Simulation summary

Within DFT-PBE, the (11-20) surface of WC-type NbN (P-6m2) (5.9 Å film) is found to have a mean distance to the closest neighbouring atom of 2.119 angstrom, a slab thickness d between the centres of the outermost atoms of 4.231 angstrom and a closest atom–atom distance of 2.058 angstrom.
A (11-20) slab of Co2NbScSb2 (R3m) (4.2 Å film) was studied in DFT (LDA), where its mean distance to the closest neighbouring atom equals 2.340 angstrom, its slab thickness d between the centres of the outermost atoms equals 2.599 angstrom and its closest atom–atom distance equals 2.201 angstrom.
Within DFT-PBE, the (11-20) surface of InGaSe3 (R3c) (10.2 Å film) is found to have a mean distance to the closest neighbouring atom of 2.464 angstrom, a slab thickness d between the centres of the outermost atoms of 10.02 angstrom and a closest atom–atom distance of 2.367 angstrom.
Within DFT-PBE, a (0001) film of Mg3Au (about 8 Å thick, with Sc for the outermost Mg) is found to have a mean distance to the closest neighbouring atom of 2.824 angstrom, a distance between the outermost atomic planes of 6.789 angstrom and a distance from a substituted site to the nearest host atom in the film of 2.899 angstrom.
Within DFT (LDA), the (010) surface of InSb (Pmmn) (14.6 Å film) is found to have a mean distance to the closest neighbouring atom of 2.971 angstrom, a slab thickness d between the centres of the outermost atoms of 12.05 angstrom and a closest atom–atom distance of 2.939 angstrom.
Within DFT-PBEsol, a (11-20) slab of Ga5PAs4 (R3m) (6.0 Å film) is found to have a mean distance to the closest neighbouring atom of 2.413 angstrom, a slab thickness d between the centres of the outermost atoms of 4.507 angstrom and a closest atom–atom distance of 2.321 angstrom.
Within DFT-PBE, a (10-10) slab of tantalum nitride (about 8 Å thick, with W for the outermost Ta) is found to have a mean distance to the closest neighbouring atom of 2.077 angstrom, a distance between the outermost atomic planes of 5.555 angstrom and a distance from a substituted site to the nearest host atom in the film of 2.050 angstrom.
Within DFT-r2SCAN, a (11-20) slab of Cd2PCl (P3m1) (6.4 Å film) is found to have a mean distance to the closest neighbouring atom of 2.496 angstrom, a slab thickness d between the centres of the outermost atoms of 4.894 angstrom and a closest atom–atom distance of 2.422 angstrom.